First-principles data

formula, space group, system, theory, remark, result
Ni7CuSi16, No. 225, "(331) surface plane, without spin polarization", r2SCAN, -, surface energy 1.19 J/m²
ordered SnTe0.5Se0.5, No. 26, -, r2SCAN, -, volume 31.2 Å³ per atom
Cd, No. 166, -, r²SCAN+rVV10, -, magnetic moment 0.00 μB per atom
BAsO3, No. 198, -, r2SCAN, -, density 1.98 g/cm³; energy above competing phases 14 meV/atom; cohesive energy 5.41 eV/atom
ZnSiN2, No. 122, (101) surface plane, r²SCAN+rVV10, may be polar, surface energy 3.12 J/m²
Zr9O2N4, No. 165, (11-22) surface plane, r2SCAN, -, surface energy 2.06 J/m²
Mg26ZnS27, F-43m, -, "r²SCAN, without spin-orbit coupling, over all directions", -, electron effective mass 0.28 electron masses
CaSn2N2, R-3m, -, r²SCAN+rVV10, -, formation energy -0.46 eV per atom
ordered Ba0.25Sr0.75Ni, No. 156, -, r2SCAN, -, shear modulus 10 GPa; Young's modulus 27 GPa
PaFe3, No. 194, -, r2SCAN, -, magnetic moment 1.32 μB per atom
MgRe2Al, P4mm, -, PBEsol, -, formation energy -0.05 eV per atom
TlAl7P8S32, I-4, -, HSE06+D3, -, volume 21.5 Å³ per atom
TiTe3, P21/m, (101) surface, vdW-DF-cx, -, surface energy 0.32 J/m²
π-GdBO3, No. 15, -, HSE06, -, calculated band gap 6.99 eV
MgAl2GeP4, No. 82, -, "the study of doping limits (r²SCAN, against HSE06's band edges)", -, p-type doping limit above the valence-band top 1.12 eV; n-type doping limit below the conduction-band bottom 0.50 eV; lower doping limit 0.50 eV
Ti9In4C6, R-3m, -, r2SCAN, -, calculated band gap 0.00 eV